Simulation summary

## F-terminated α-cristobalite SiO$_{2}$(101) (4.9 F nm⁻²), etch step (*O)3SiF + H(g) → (*O)2SiHF + *O• (H• breaking the Si-O back bond, from the Si side), 1.63 nm² cell
r²SCAN+rVV10 results
remark: this method missed its lab check on barriers; a lower path may exist; semilocal DFT tends to lower or remove radicals' barriers; the saddle may be that of another motion
activation barrier relative to the adsorbed reactants: 1.83 eV
transition-state energy minus the sum of the isolated reactant energies: 1.78 eV
reverse activation energy: 0.06 eV
overall activation barrier ΔE‡ (largest uphill difference between any state and a subsequent one): 1.83 eV